Computed values

crystal	symmetry	functional	volume per atom [Å3/atom]
orthorhombic NiIrGe2	Pmn2_1	r2SCAN meta-GGA	14.6
Ca2GeN2	P42/mbc	r2SCAN meta-GGA	15.6